At the r²SCAN+rVV10 level, isolated Cd atom on defective free-standing ML 1T-TiS2 (one V_S, upper S sublayer) (at the highest point of the minimum-energy path through the sheet) shows a height relative to the layer mid-plane (negative below) of 1.57 Å, a Bader charge on the Cd atom of 0.24 e, a Hirshfeld spin population of Cd, N↑ − N↓ of 0.00 Bohr magnetons, a total magnetic moment of 2 Bohr magnetons, a shortest Cd-Ti distance of 3.04 Å and an energy required to deform the sheet of 2.44 eV. According to r²SCAN+rVV10, single Se atom on free-standing 1L h-BN with a 21.8° 5–7 tilt grain boundary and B–B bonds (binding site reached from the upper side, the two sides of the relaxed defect differing) (remark: bonds of the sheet break open) has a height above the mid-plane of the sheet of 2.13 Å, a Se Bader charge of -0.75 e, an on-site magnetic moment of Se within the PAW radius of 0.00 Bohr magnetons, a shortest distance between the guest Se and the B atoms of the sheet of 2.00 Å, a greatest distance by which a membrane atom is displaced of 0.60 Å and a total spin magnetic moment of 0.00 Bohr magnetons. According to r²SCAN+rVV10, one Ca atom on free-standing monolayer 1H-WS2 with O in place of one S of the upper face (where it lands from above) (remark: this method missed its lab check) has a height relative to the layer mid-plane (negative below) of 3.10 Å. According to r²SCAN+rVV10, isolated Ca atom on defective free-standing ML 1T-SnS2 (one V_S, upper S sublayer) (at the highest point of the minimum-energy path through the sheet) has a height relative to the layer mid-plane (negative below) of -3.29 Å, a Bader charge on the Ca atom of 1.54 e, a Hirshfeld spin population of Ca, N↑ − N↓ of 0.00 Bohr magnetons, a total magnetic moment of 0.0 Bohr magnetons, a shortest Ca-S distance of 2.61 Å and an energy required to deform the sheet of 3.60 eV.